{"formula": "H⁻ formation via the gas-phase ion-pair process AlH + e → H⁻ + Al⁺ + e", "xc": "r²SCAN-D4//ωB97X-D3(BJ)", "remark": "not checked against measurements", "thermochemical threshold Eth(0 K) [eV]": 8.38}
{"formula": "otherwise H-covered Si(001)-2×1", "case": "reaction Si2H6(g) → SiH3* + SiH3* (dissociative adsorption; SiH3 goes to the Si atom and SiH3 to the Ga atom) at the two atoms of one dimer (bare Si and bare Ga), 2.36 nm² cell", "xc": "r²SCAN+rVV10", "r(Si-Si), bond formed, in the product geometry [Å]": 2.33, "length of the newly formed Si-Ga bond in the product [Å]": 2.39}
{"formula": "oxygen vacancy with incorporated fluorine near the interface between amorphous HfO2 and the amorphous InGaZn4O7 beneath it", "case": "0.6 Å from interface 1 on the amorphous InGaZn4O7 side", "xc": "hybrid DFT (HSE06)", "remark": "one site in one model; not checked against measurements", "binding energy of F relative to a free F atom (positive if bound), charge state +1 before and after binding [eV]": 6.10}
{"formula": "perovskite compound NdGaO3", "case": "Pnma, stress-free, axes apc ≤ bpc ≤ cpc", "xc": "r²SCAN+rVV10", "unit-cell dimension a [Å]": 3.855, "cell length b [Å]": 3.864, "unit cell parameter c [Å]": 3.864, "V/Z [Å³]": 57.56}
{"formula": "RhO(CH2CHCHCH2)* → RhO* + CH2CHCHCH2* on Rh(211)", "xc": "rev-vdW-DF2", "d(Rh–C) at the transition state for the bond being cleaved [Å]": 2.23, "TS imaginary mode frequency with a frozen slab (absolute value) [cm-1]": 113, "net QTAIM charge on the adsorbate in the transition state [e]": -0.48, "change in forward activation energy on including zero-point energy [eV]": 0.00}
{"formula": "initially bare Si0.5Ge0.5(100), with buckled dimers (p(2×2)), after adsorbing 4.9 F per nm²", "case": "removal of one surface atom as SiF3(g), 1.23 nm² cell", "xc": "r²SCAN+rVV10", "remark": "not checked against measurements; a rebuilt layer, which a real surface needn't reach; an upper bound; one random arrangement of the alloy", "removal energy of the most easily removed site found, with surface species providing any ligands [eV]": 2.82}
{"formula": "MnP-type rhodium silicide", "xc": "DFT (PBEsol)", "remark": "not checked against measurements", "specific Sharvin conductance, (001) plane [×10¹⁵ S/m²]": 0.235, "specific Sharvin conductance, (100) plane [×10¹⁵ S/m²]": 0.115, "specific Sharvin conductance, (010) plane [×10¹⁵ S/m²]": 0.345, "specific Sharvin conductance, (110) plane [×10¹⁵ S/m²]": 0.305, "specific Sharvin conductance, (101) plane [×10¹⁵ S/m²]": 0.176, "specific Sharvin conductance, (011) plane [×10¹⁵ S/m²]": 0.331}
{"formula": "the second transition state in the aqueous oxidation of the Ge-Si bond of Ge(OH)2F-SiH3 (a cluster model of SiGe) by H2O2", "case": "3 further explicit waters, etchant at 1 mol/L, multistep oxidation; at this point: Ge-Si breaks and H transfer", "xc": "B3LYP-D4/C-PCM", "r(Ge–Si_leaving) [Å]": 2.911, "imaginary frequency magnitude [cm-1]": 400}
{"formula": "H_O (one H on an O site) in amorphous In-Ga-Zn oxide with In:Ga:Zn = 1:3:2", "case": "charge +1, H coordinated by 2 In (1.88 Å, 1.95 Å), nearest-neighbour O of H at 2.84 Å", "xc": "DFT (r2SCAN)", "remark": "a learned potential made the glass; this method's wavenumbers just missed their lab check", "highest harmonic wavenumber of H [cm-1]": 1470, "net atomic charge of H from Bader analysis [e]": -0.45}
{"formula": "perovskite-type SrHfO3 in which barium replaces 6 of the strontium atoms in 8 formula units", "case": "SQS, no configurational averaging, zero stress, space group: P2/m", "xc": "r²SCAN+rVV10", "remark": "not checked against measurements; its symmetry isn't settled", "maximum displacement of oxygen atoms from their ideal sites [Å]": 0.23}
{"formula": "amorphous In-Ga-Zn-O (In:Ga:Zn = 1:1:4)", "case": "In atom (neighbours O at 2.15, 2.18, 2.19, 2.26 and 2.43 Å; H at 1.77 Å; nearest metal Zn at 3.10 Å; 1.77 Å from the defect) at interstitial H (charge -1; as H on metal; nearest metals In at 1.8 Å, Ga at 2.4 Å, Zn at 2.6 Å, Zn at 2.7 Å and Ga at 3.3 Å)", "xc": "r²SCAN ΔSCF", "remark": "not checked against measurements; a learned potential made the glass; usually not the lowest form at this charge; without the cell's charged background, about 0.2 eV higher per unit of positive charge", "In 3d XPS binding energy shift vs. the mean over In atoms in the defect-free film [eV]": -0.24}
{"formula": "BCl3 adsorbed on OH-terminated amorphous InGaZnO4 (6.9 OH nm⁻²)", "case": "adsorbed as the whole molecule, 0.86 per square nanometre", "xc": "r²SCAN+rVV10", "remark": "not checked against measurements; one small patch, and a learned potential made the glass; the surface is metastable, as it has a lower form; a bond of the surface opens", "adsorption energy (negative if bound) [eV]": -2.42}
{"formula": "wurtzite AlN with Ca on 16.7% of the cation sites and Hf on 16.7% of the cation sites", "case": "(0001) film at +2% biaxial strain, one quasi-random Al32Ca8Hf8N48 cell", "xc": "HSE06 on r²SCAN+rVV10 geometries", "remark": "this method missed its lab check", "computed E_gap (counting any defect levels) [eV]": 2.87}
{"formula": "uncovered (0001) face of ruthenium", "case": "C atom (in C6H18N3Si; bonded to 3 H and N; C-N 1.45 Å) of reacted SiH(NMe2)3 (split into C6H18N3Si (on Ru) and H (on Ru)), surface coverage 0.99 nm⁻²", "xc": "PBEsol ΔSCF on r²SCAN+rVV10 geometries", "remark": "its lab check passed, but had no case like this; other products may be lower; the hole is probably overscreened in this small cell", "Fermi-referenced C 1s XPS binding energy calibrated to a single measured peak [eV]": 285.41}
{"formula": "layered hexagonal (held flat) AlN with Sc on 25% of the cation sites, with the dopants filling whole columns along c", "case": "stress-free, Al36Sc12N48 cell", "xc": "r²SCAN+rVV10", "mean qB(Al) [e]": 2.51, "mean qB(Sc) [e]": 1.89, "mean qB(N) [e]": -2.36}
{"formula": "gaseous CF2Br⁺", "case": "singlet, cation of: bromodifluoromethyl radical", "xc": "ωB97X-D3(BJ)", "harmonic wave number ν̃ of vibration 1 of 6 in order of increasing energy [cm-1]": 363, "harmonic wave number ν̃ of vibration 2 of 6 in order of increasing energy [cm-1]": 430, "harmonic wave number ν̃ of vibration 3 of 6 in order of increasing energy [cm-1]": 648, "harmonic wave number ν̃ of vibration 4 of 6 in order of increasing energy [cm-1]": 767, "harmonic wave number ν̃ of vibration 5 of 6 in order of increasing energy [cm-1]": 1413, "harmonic wave number ν̃ of vibration 6 of 6 in order of increasing energy [cm-1]": 1538}
{"formula": "gas-phase reaction SiH3N(CH3)2 → HN(CH3)2 + SiH2", "xc": "transition-state theory on r²SCAN-D4//PBE0-D3(BJ) with Lindemann falloff", "remark": "the same calculation in ωB97M-V missed its lab check on main-group rates; the saddle lies below the separated products", "log10 of the first-order rate constant in s⁻¹ at 300 °C under 100 Pa of N2": -10.1}
{"formula": "rutile tin dioxide", "sg": "P42/mnm", "case": "manganese-on-tin substitution", "xc": "hybrid DFT (HSE06)", "remark": "this method missed its lab check on levels", "PL band width W(300 K) for hole capture by the -1 state [eV]": 0.67}
{"formula": "reactant complex of the gas-phase reaction Al(CH3CH(CH3)O)(CH3)2 + SiH(OSiH3)3 → AlH(CH3CH(CH3)O)(CH3) + Si(CH3)(OSiH3)3", "case": "singlet; second reactant: a molecular model of a hydride; surface modeled: silica", "xc": "ωB97M-V//ωB97X-D3(BJ)", "remark": "not checked against measurements", "relative enthalpy at 298 K (vs. separated reactants) [kJ/mol]": -96.2}
{"formula": "clean (111) facet of Cu", "case": "reaction [CHO2]* + HfCl4 → Cl* + [CHO2]HfCl3* at a full inhibitor layer of HCOOH (bound by HCOOH → CHO2* + ½ H2; 6.7 per nm²), A = 1.48 nm², P = 10 Pa", "xc": "transition-state theory on optB88-vdW//r²SCAN+rVV10", "remark": "not checked against measurements; with estimated vibrations", "Arrhenius activation energy Ea with the adsorbed state as initial state, T = 250 °C [eV]": 0.09, "common logarithm of the forward reaction rate coefficient (per second, from the adsorbed state) at 250 °C": 12.3, "log10(k_rev/s⁻¹) at 250 °C": 8.4, "log10 of the one-way (forward) rate per site in s⁻¹ at 250 °C, with no reverse reaction": 4.1}
{"formula": "surface step cyclo[CH(SiCl3)CHCHCHCH]* → (Cp)* + SiCl3* on the Si-terminated C54-TiSi2(111) surface", "xc": "optB88-vdW//rev-vdW-DF2", "remark": "the same calculation in rev-vdW-DF2 missed its lab check; a lower path, on which other bonds change too, may exist", "Ea from the adsorbed reactant [eV]": 1.25, "Ea,app (from the gas-phase reactant) [eV]": 0.35}
{"formula": "wurtzite ZnO", "sg": "P63mc", "case": "Ge on Zn's site, charge +2, no free-carrier scattering, 1e20 defects/cm³, averaged over directions", "xc": "PBEsol (partly with r²SCAN force constants) + T-matrix and Boltzmann transport", "remark": "the same calculation in r2SCAN missed its lab check on dopants that give free carriers; the defect's scattering is probably a little low", "κL reduction at 300 K [%]": 21, "defect-induced thermal resistivity at 300 K [m K/kW]": 5.8}
{"formula": "SiO2 in non-crystalline form", "case": "reaction Si-O + NH3 → Si-NH2 + H-O of one molecule with one Si-O bond, attack on Si bonded to 4 O, cleaving one typical 1.61 Å bond to O that bridges 2 Si at 158°", "xc": "PBE0-D3(BJ) on r²SCAN+rVV10 geometries", "remark": "a learned potential made the glass", "computed band gap Eg at Γ of the pristine host (no molecule present) [eV]": 8.24, "computed Γ-point electronic gap of the cell in the initial state (molecule in place, not yet reacted) [eV]": 7.85, "computed transition-state band gap at Γ [eV]": 7.11, "computed Γ-point band gap of the product supercell [eV]": 7.10}
{"formula": "gaseous Sn(NMe2)", "xc": "PBE0-D3(BJ)", "r(Sn-N) between the central atom and the ligand [Å]": 2.028, "IAO charge on the central Sn [e]": 0.26, "Q_Bader of the central Sn [e]": 0.50}
{"formula": "polar orthorhombic (Pca21) ZrO2 with Ge on 12.5% of the cation sites, with the dopants filling adjacent cation planes in turn, normal to the polar phase's a axis", "case": "stress-free, Zr28Ge4O64 cell, uniform polarization reversal through the tetragonal structure", "xc": "HSE06 on r²SCAN+rVV10 geometries", "computed E_gap (at the transition state) [eV]": 4.97}
{"formula": "wurtzite AlN with Lu on 33.3% of the cation sites", "case": "(0001) film at +1% biaxial strain, one quasi-random Al32Lu16N48 cell", "xc": "DFT-LDA", "remark": "not checked against measurements", "a-axis length [Å]": 3.323, "c lattice parameter [Å]": 4.988}
{"formula": "α-Al2O3", "sg": "R-3c", "case": "interstitial Ru, net spin 0 μB at charge +2 and 1 μB at charge +1", "xc": "hybrid DFT (HSE06)", "remark": "such values missed their lab check", "structural relaxation energy of the q = +2 state from the atomic positions of the q = +1 state [eV]": 1.73, "Huang–Rhys factor in charge state +2, starting from the geometry of charge state +1": 23, "effective phonon energy ħΩ in charge state +2, along the +2/+1 configuration coordinate [meV]": 69, "structural relaxation energy of the q = +1 state from the atomic positions of the q = +2 state [eV]": 1.75, "Huang–Rhys factor in charge state +1, starting from the geometry of charge state +2": 25, "effective phonon energy ħΩ in charge state +1, along the +2/+1 configuration coordinate [meV]": 65}
{"formula": "gas-phase reaction Ti(N(CH3)2)4 + Si(OH)(NH2)3 → Ti(OSi(NH2)3)(N(CH3)2)3 + HN(CH3)2", "case": "second reactant: a molecular model of a silanol on nitride; surface modeled: silicon nitride", "xc": "transition-state theory with Eckart tunneling on ωB97M-V//ωB97X-D3(BJ)", "remark": "not checked against measurements; overstated, as the saddle lies below the reactants", "log10 of the high-pressure-limit rate constant (cm³ molecule⁻¹ s⁻¹) at 100 °C": -14.7, "log10 of the high-pressure-limit rate constant (cm³ molecule⁻¹ s⁻¹) at 200 °C": -15.2, "log10 of the high-pressure-limit rate constant (cm³ molecule⁻¹ s⁻¹) at 300 °C": -15.5, "log10 of the high-pressure-limit rate constant (cm³ molecule⁻¹ s⁻¹) at 400 °C": -15.7}
{"formula": "rhombohedral Pt2Te3", "sg": "R-3m", "case": "r2SCAN lattice parameters and atomic positions", "xc": "LAK + Boltzmann transport with a constant mean free path", "remark": "the same calculation in r2SCAN missed its lab check; without dispersion, so weakly bound layers or chains may lie too far apart; so anisotropic that a polycrystal's value can lie far from the mean", "apparent Hall density at T = 295 K based on the magnitude of the average RH [×10²² cm⁻³]": 0.820, "Hall mobility μH at 295 K per nanometer of mean free path [cm²/Vs]": 2.39}
{"formula": "clean TiN(100)", "case": "reaction Hthd → thd* + H* (by O-H scission, with the H going to the surface's N; Hthd = 2,2,6,6-tetramethyl-3,5-heptanedione (enol)), 1.78 nm² of surface per supercell", "xc": "r²SCAN+rVV10", "remark": "not checked against measurements", "ΔE, separated reactants → adsorbed products [eV]": -2.04}
{"formula": "elementary step OSiO* + * → SiO* + O* on NbSi2(10-12) with Si termination", "xc": "optB88-vdW//rev-vdW-DF2", "remark": "not checked against measurements; the surface itself rearranges", "ΔE_rxn (species adsorbed separately) [eV]": -0.11}
{"formula": "gaseous Al(vinyl)", "case": "name: vinylaluminium", "xc": "ωB97M-V//ωB97X-D3(BJ)", "cation relaxation energy (E_relaxed − E_neutral geometry) [eV]": -0.12}